{"formula": "La2Pd6Sb (lanthanum palladium antimonide)", "sg": "C2/m, no. 12", "xc": "DFT-r2SCAN", "plasma energy [eV]": 2.92, "rms band velocity at the Fermi level [×10⁵ m/s]": 2.86, "ρ_0λ product [×10⁻¹⁶ Ω m²]": 19.3, "minimum plasma energy ħω_p [eV]": 2.61, "largest principal plasma frequency [eV]": 3.25, "ρ × λ (best axis) [×10⁻¹⁶ Ω m²]": 15.3}
{"formula": "BaPtBi", "sg": "Imma", "xc": "r2SCAN+rVV10", "plasma energy [eV]": 4.04, "rms band velocity at the Fermi level [×10⁵ m/s]": 7.07, "ρ_0λ product [×10⁻¹⁶ Ω m²]": 23.7, "minimum plasma energy ħω_p [eV]": 1.18, "largest principal plasma frequency [eV]": 5.35, "ρ × λ (best axis) [×10⁻¹⁶ Ω m²]": 14.7}
{"formula": "Nb-V-Ir-Sn compound NbVIr2Sn2", "sg": "Pm, no. 6", "xc": "DFT-r2SCAN", "shortest Ir–Sn bond length [Å]": 2.61, "shortest V–Ir bond length [Å]": 2.61, "shortest Nb–Ir bond length [Å]": 2.65}
{"formula": "Hf3Fe5P4 (hafnium iron phosphide)", "sg": "Pm, no. 6", "xc": "DFT-r2SCAN", "V/N [Å³ per atom]": 13.3}
{"formula": "Tl2Pu2Br7", "sg": "Cmmm", "xc": "r2SCAN+rVV10", "magnetic moment per atom [μ_B/atom]": 1.00}
{"formula": "Pu4MoO10 (plutonium molybdenum oxide)", "sg": "R-3m, no. 166", "xc": "DFT-HSE06", "calculated direct band gap [eV]": 1.67}
{"formula": "La3As5O12", "sg": "I-43m", "xc": "DFT-r2SCAN", "effective mass of electrons [m_e]": 1.50}
{"formula": "Zn2Fe2OTe3", "sg": "P-4m2, no. 115", "xc": "DFT-r2SCAN", "calculated direct band gap [eV]": 0.50, "calculated E_g (with SOC) [eV]": 0.30}
{"formula": "ScZrPt4Si2", "sg": "Amm2", "xc": "DFT-r2SCAN", "average Sc Bader charge [e]": 1.70, "average Zr Bader charge [e]": 1.84, "average Pt Bader charge [e]": -1.28, "average Si Bader charge [e]": 0.79}
{"formula": "HoRuB2 (holmium ruthenium boride)", "sg": "Pnma, no. 62", "xc": "DFT-r2SCAN", "density of electronic states at ε_F [per eV per atom]": 0.61}
{"formula": "Rb2PtCl6 (rubidium platinum chloride)", "sg": "Fm-3m, no. 225", "xc": "r2SCAN + spin-orbit coupling", "spin splitting ΔE_VB [meV]": 0.00, "valence-band linear Rashba/Dresselhaus spin-splitting coefficient [eV Å]": 0.00, "spin-splitting energy ΔE (CB) [meV]": 0.00, "linear spin-splitting coefficient of the conduction band [eV Å]": 0.00}
{"formula": "LaCoAl4Si2 (lanthanum cobalt aluminum silicide)", "sg": "P4/mmm, no. 123", "xc": "DFT-r2SCAN", "Al 3p PDOS per atom integrated over occupied states": 2.0, "centre of gravity of the occupied Al 3p states with respect to the Fermi energy [eV]": -3.94, "Si 3p PDOS per atom integrated over occupied states": 2.9, "centre of gravity of the occupied Si 3p states with respect to the Fermi energy [eV]": -3.81}
{"formula": "La-Ni-Ru compound La4Ni2Ru", "sg": "I-42d, no. 122", "xc": "DFT-r2SCAN", "stiffness coefficient c11 [GPa]": 80.4, "stiffness coefficient c12 [GPa]": 37.0, "stiffness coefficient c13 [GPa]": 37.1, "stiffness coefficient c33 [GPa]": 77.1, "stiffness coefficient c44 [GPa]": 6.5, "stiffness coefficient c66 [GPa]": 7.1}
{"formula": "LaAu2Ge2 (lanthanum gold germanide)", "sg": "I4/mmm, no. 139", "xc": "DFT-r2SCAN", "first-neighbor distance r(Ge–Ge) [Å]": 2.47, "shortest Au–Ge bond length [Å]": 2.63, "shortest La–Ge bond length [Å]": 3.39}
{"formula": "Ti-Ta-Rh compound Ti2TaRh3", "sg": "P4/mmm, no. 123", "xc": "DFT-r2SCAN", "unsigned quadrupole coupling constant (QCC) of Ta [MHz]": 258, "max. NQR freq. (Ta) [MHz]": 55.4}
{"formula": "ordered CuSn0.5Si0.5As2", "sg": "I-4, no. 82", "xc": "DFT-r2SCAN", "average interband contribution to Im(ε) in the 800–2500 nm range": 19}
{"formula": "Sc2InIO8", "sg": "Cmmm, no. 65", "xc": "DFT-r2SCAN", "effective mass of electrons [m_e]": 0.56}
{"formula": "Pb2In3SbS8", "sg": "R3m, no. 160", "case": "Mössbauer hyperfine parameters of 121Sb", "xc": "r2SCAN+rVV10", "δ(Sb) relative to InSb [mm/s]": -4.25, "Sb quadrupole interaction eQV_zz [mm/s]": 9.22, "V_zz at the Sb nucleus [×10²¹ V/m²]": -21.0, "antimony electric field gradient (EFG) asymmetry parameter": 0.00}
{"formula": "NpZn3P3 (neptunium zinc phosphide)", "sg": "P63/mmc, no. 194", "xc": "DFT-r2SCAN", "Np 6d PDOS per atom integrated over occupied states": 2.4, "Np 5f PDOS per atom integrated over occupied states": 4.2, "centre of gravity of the occupied Np 5f states with respect to the Fermi energy [eV]": -1.28, "Zn 3d PDOS per atom integrated over occupied states": 10, "centre of gravity of the occupied Zn 3d states with respect to the Fermi energy [eV]": -7.86, "P 3p PDOS per atom integrated over occupied states": 4.3}
{"formula": "ordered Cd0.5Zn0.5Se", "sg": "I-42d, no. 122", "xc": "r2SCAN+rVV10", "V_zz at the Se nucleus [×10²¹ V/m²]": -1.53, "selenium electric field gradient (EFG) asymmetry parameter": 0.29}
{"formula": "TmPtGe2 (thulium platinum germanide)", "sg": "Immm, no. 71", "xc": "DFT-r2SCAN", "average interband contribution to Im(ε) in the 800–2500 nm range": 21}
{"formula": "LiMoO2(PO4)", "sg": "Pbcn, no. 60", "xc": "DFT-r2SCAN", "effective mass of holes in the c direction [m_e]": 1.9, "effective hole mass parallel to b [m_e]": 4.5, "hole effective mass along a [m_e]": 31}
{"formula": "Ba8Bi5Se (barium bismuth selenide)", "sg": "I-4, no. 82", "xc": "r2SCAN+rVV10", "stiffness coefficient c16 [GPa]": -2.2}
{"formula": "Ca-Cu-Ga-Al compound CaCu2GaAl", "sg": "P4/nmm, no. 129", "xc": "DFT-r2SCAN", "average Ca Bader charge [e]": 1.40, "average Cu Bader charge [e]": -1.17, "average Ga Bader charge [e]": -0.12, "average Al Bader charge [e]": 1.07}